formula & space group & system & functional & remark & result \\
\hline
Hf1 Mo1 Ti1 Zn1 & No. 99 & - & PET-OMat-S (machine-learned potential) & - & lowest optical phonon at the zone centre (negative if imaginary) 97.13 cm⁻¹ \\
BeCdSi2As4 & I-4 & -2.25% uniaxial strain along [001], other dimensions held & WC & - & theoretical smallest direct gap 1.156 eV \\
BaRh2Ga & R-3m & - & GGA-PBEsol & - & resistivity at 300 K 49.1 μΩ cm \\
Al1 Na1 P2 S6 & No. 5 & - & PET-MAD-S 1.6+D3(BJ) (machine-learned potential) & - & bulk modulus 30 GPa \\
Al3 In1 Sb6 Sc2 & No. 6 & - & r2SCAN+SOC & - & theoretical band gap 0.00 eV \\
Ga1 Sb1 & - & - & r2SCAN+D3(BJ)-ATM & - & volume 28.5 Å³ per atom \\
S1 Sc2 Se3 Tl2 & No. 156 & - & GGA-PBEsol & - & elastic Debye temperature 239.0 K \\
LaYMo2N6 & Amm2 & -1.5% biaxial strain in the (010) plane & GGA-PBEsol & - & theoretical smallest direct gap 0.807 eV \\
Si1 V1 Zr1 & No. 129 & - & GGA-PBEsol & - & density of states within about 0.2 eV of the Fermi level 0.487 states/eV per atom \\
Mg2 Pb3 S3 Se2 & No. 166 & -2% biaxial strain in the (10-10) plane & HSE06 hybrid DFT & - & lowest optical phonon at the zone centre (negative if imaginary) 34.84 cm⁻¹ \\
Au1 Sr1 & No. 166 & - & GGA-PBEsol & - & bulk modulus 26 GPa \\
In2 Pb1 Rb2 Sn1 & No. 99 & - & r2SCAN meta-GGA & - & lattice constant a 4.955 Å; lattice constant c 8.946 Å; density 5.492 g/cm³; mean distance to the nearest neighbour 3.279 Å; mean distance from Rb to its 9 nearest neighbours 3.842 Å \\
Ni1 Pd1 Pt8 & No. 83 & +0.8% biaxial strain in the (001) plane & HSE06 hybrid DFT & - & net magnetic moment 0.55 μB per atom \\
Hf3 Sn2 Ti1 Zr2 & No. 69 & - & HISS & - & volume 21.3 Å³ per atom \\
LuCuOTe & P4/nmm & - & r2SCAN meta-GGA & - & lowest optical phonon at the zone centre (negative if imaginary) 46.93 cm⁻¹ \\
B1 Ta1 Te1 & No. 166 & - & rVV10 & - & density of states within about 0.2 eV of the Fermi level 0.170 states/eV per atom; shear modulus (Hill average) 49.49 GPa; Young's modulus (Hill average) 121.3 GPa; elastic constant C11 236.6 GPa; elastic constant C12 64.77 GPa; elastic constant C13 20.62 GPa \\
Be3 Te5 Zn2 & No. 160 & - & GGA-PBEsol & - & formation energy -0.34 eV per atom \\
CdZn3Se3Te & Cm & +1.5% uniaxial strain along [001] & GGA-PBEsol & - & volume 25.2 Å³ per atom \\
Al2 Pd1 Pt1 & No. 123 & - & HSE12s & - & lowest optical phonon at the zone centre (negative if imaginary) 70.40 cm⁻¹ \\
Ag6 Al3 Ga1 Sr2 & No. 187 & - & MACE-MPA-0 (machine-learned potential) & - & bulk modulus 54 GPa \\
C1 Hf1 N2 Ti2 & No. 44 & - & AM05 & - & density of states within about 0.2 eV of the Fermi level 0.369 states/eV per atom \\
N2 Ta1 Ti1 & No. 164 & - & optB88-vdW & - & volume 10.4 Å³ per atom \\
Na2CuPS4 & I-4 & - & DFT-LDA & - & elastic constant C11 75.31 GPa; elastic constant C12 38.11 GPa; elastic constant C13 39.88 GPa; elastic constant C33 34.06 GPa; elastic constant C44 20.32 GPa \\
CrO2 & Pa-3 & - & PBEsol+DMFT & - & theoretical band gap 0.00 eV \\
Hf1 S4 Sn1 & No. 156 & +4.5% uniaxial strain along [1-100] & r2SCAN+D3(BJ) & - & volume 23.4 Å³ per atom \\
Al1 Hf1 Se1 & No. 129 & on the lattice of HfGaSe & HSEsol+SOC & - & density of states within about 0.2 eV of the Fermi level 0.249 states/eV per atom \\
C3 Ti2 Zr2 & No. 166 & - & GGA-PBEsol & - & theoretical band gap 0.00 eV \\
YPd2ZnGa2 & P-3m1 & - & GGA-PBEsol & - & resistivity at 300 K 29.5 μΩ cm \\
Te2 W1 & No. 187 & - & rev-vdW-DF2 & - & volume 29.0 Å³ per atom \\
Zr2CrMn2Fe & C2/m & - & DFT-LDA & doubtful & density of states within about 0.2 eV of the Fermi level 0.963 states/eV per atom; spin polarisation near the Fermi level 15.48 %; largest spin moment on one atom 1.488 μB \\
La1 Lu1 O2 & No. 166 & - & SevenNet-l3i5 (machine-learned potential) & - & volume 15.3 Å³ per atom \\
ZrSnO4 & Pc & - & GGA-PBEsol & - & lowest optical phonon at the zone centre (negative if imaginary) 127.1 cm⁻¹ \\